DFT results

Q: What does GGA-PBEsol give for the (100) facet of Cs2IrClBr5 (I4mm, No. 107) (14.7 Å thick film)?
A: The average DOS within approximately ±0.2 eV of the Fermi level is 0.814 states/eV per atom, the spin polarization near the Fermi level is -70.03 % and the max. atomic spin moment ms is 0.570 μB.

Task: estimate the r2SCAN meta-GGA result for the (10-10) facet of Au-Zn compound AuZn5 (P-62m, No. 189) (8.2 Å thick film) (remark: doubtful).
Answer: average DOS within approximately ±0.2 eV of the Fermi level 0.289 states/eV per atom

Q: What does r2SCAN meta-GGA give for LaPdAuGe2 (P4/nmm)?
A: The average DOS within approximately ±0.2 eV of the Fermi level is 0.383 states/eV per atom.

Task: estimate the AM05 result for the (100) facet of Pt-Ni-Sn compound Pt4Ni3Sn (I4/mmm, No. 139) (7.8 Å thick film).
Answer: average DOS within approximately ±0.2 eV of the Fermi level 1.399 states/eV per atom, spin polarization near the Fermi level -39.66 % and max. atomic spin moment ms 0.587 μB

Task: estimate the rev-vdW-DF2 result for the (11-20) facet of Ca-Y-Pt-Sn compound CaYPt4Sn2 (P-6m2, No. 187) (6.8 Å thick film) (remark: doubtful).
Answer: average DOS within approximately ±0.2 eV of the Fermi level 0.540 states/eV per atom

Task: estimate the r²SCAN+SOC result for the (010) facet of Nb-W-Mo compound NbW2Mo (Immm, No. 71) (6.7 Å thick film).
Answer: average DOS within approximately ±0.2 eV of the Fermi level 0.927 states/eV per atom

Task: estimate the DFT-LDA result for the (100) facet of V-Pd compound V2Pd (P4/nmm, No. 129) (7.4 Å thick film).
Answer: average DOS within approximately ±0.2 eV of the Fermi level 1.297 states/eV per atom, spin polarization near the Fermi level 1.87 % and max. atomic spin moment ms 1.527 μB

Q: What does SG4 give for the (0001) facet of Ni-Au-Bi compound Ni3AuBi8 (R-3, No. 148) (11.2 Å thick film) (remark: doubtful: the cells may differ in a second way, such as a distortion that only some of them made, so their differences needn't come from the stated change)?
A: The average DOS within approximately ±0.2 eV of the Fermi level is 0.674 states/eV per atom.

Q: What does GGA-PBEsol give for Zr3Ir2RhAl3 (P-62m)?
A: The average DOS within approximately ±0.2 eV of the Fermi level is 0.580 states/eV per atom, the G_VRH is 45.03 GPa, the E_VRH is 124.2 GPa, the single-crystal elastic constant C11 is 247.9 GPa, the single-crystal elastic constant C12 is 111.9 GPa and the single-crystal elastic constant C13 is 166.0 GPa.

Q: What does HISS give for the (100) facet of molybdenum cobalt phosphide MoCoP (Pnma, No. 62) (8.6 Å thick film)?
A: The average DOS within approximately ±0.2 eV of the Fermi level is 0.427 states/eV per atom.

Task: estimate the r2SCAN meta-GGA result for the (010) facet of Ca-Mg-Cu compound CaMg2Cu2 (Cmc21, No. 36) (9.0 Å thick film) (remark: doubtful).
Answer: average DOS within approximately ±0.2 eV of the Fermi level 0.510 states/eV per atom

Q: What does GGA-PBEsol give for the (010) facet of vanadium tungsten silicide VW2Si6 (Immm, No. 71) (7.8 Å thick film)?
A: The average DOS within approximately ±0.2 eV of the Fermi level is 0.777 states/eV per atom.